Calculated properties

crystal	symmetry	system	method	remark	result	measured
HfTiO4	Cm	N substituting for O (next to 1 Hf and 2 Ti), 12.5% N	PBE0	doubtful	calculated largest eigenvalue gap in the neighborhood of the Fermi level 2.995 eV	HfTiO4 (orthorhombic, Pbcn): optical gap 3.42 eV (film, annealed, indirect allowed transition, XPS Hf:Ti 0.38:0.62, optical absorption)
zinc blende gallium(III) nitride	-	(110) face, 4.8 Å thick film	PET-OMat-S (machine-learned potential)	-	surface energy γ 1.80 J/m^2	-
rock-salt CaO	Fm-3m	(110) surface, 3.4 Å film	DFT (PBE)	-	calculated smallest direct gap 2.304 eV	bulk CaO (NaCl type, Fm-3m): smallest direct gap 6.88 eV (single crystal, 2 K, direct gap at X point)
ordered Li3SbSe0.5S2.5	P1	-	DFT (PBE)	-	directionally averaged hole effective mass (harmonic mean) 1.056 m0; Li3SbS3–Li3SbSe3 mixing energy (R-3 endmembers as reference) 2.585 meV per atom	-
silicon disulfide	P2_1/c	two-dimensional structure, 2 monolayers	PBEsol+D3	-	EA 3.36 eV	-
ordered KTa0.5Nb0.5O3	Pm	-	HSEsol	-	calculated largest eigenvalue gap in the neighborhood of the Fermi level 3.134 eV; calculated highest occupied to lowest unoccupied eigenvalue gap 3.134 eV	KTa0.5Nb0.5O3 (alloy): band gap 3.6 eV
orthorhombic TiNiSi	-	(100) face, 12.2 Å thick film	DFT (PBEsol)	-	electronic density of states near the Fermi level (within about 0.2 eV) 0.575 states/eV per atom	-
ordered Ga0.5Al1.5O3	R3	zinc incorporated on the aluminum sublattice (site 1 of 3), substitution level 1/12	DFT (PBEsol)	-	net spin magnetic moment per cell 0.999 μB; highest spin magnetic moment among all atomic sites 0.117 μB	-
niobium(IV) carbide	I4/mmm	tantalum incorporated on the niobium sublattice, 1-in-16 doping, with +0.75% equibiaxial strain parallel to (001)	DFT (LDA)	doubtful: it includes the strain energy of another functional's geometry	energy of substitution -0.08 eV	-
CrSb2	Pnnm	(001) surface, 6.3 Å film	DFT (PBEsol)	not the ground state	work function Φ 4.24 eV	-
ordered ZnSe0.75Te0.25	P1	-	PET-OMat-S+D3(BJ) (machine-learned potential)	-	volume 24.0 Å³ per atom	-
Pt3Hg	Pm-3m	(111) face, 6.9 Å thick film	PET-OMAD-S (machine-learned potential)	-	surface energy γ 1.21 J/m^2	-
SnSeS	Imma	-	DFT (PBEsol)	-	average distance d_avg from Se to the 3 nearest atoms 2.702 Å	-
ordered WS0.5Se0.5Te	P3m1	neutral vacancy on the tungsten sublattice (next to 3 S and 3 Te), pure-element reservoirs, 24-atom supercell	PET-OMat-S (machine-learned potential)	doubtful: it includes the strain energy of another functional's geometry	energy of formation 2.81 eV	-
ordered HfSnTe1.5S0.5Se2	P1	-	PET-OMat-S (machine-learned potential)	-	polycrystalline shear wave velocity 1.056 km/s; Debye temperature from elastic constants 105.0 K	-
Y2TeO6	R-3	neutral hydrogen interstitial defect, 36-atom simulation cell	LAK	-	net spin magnetic moment per cell 1 μB; highest spin magnetic moment among all atomic sites 0.234 μB	-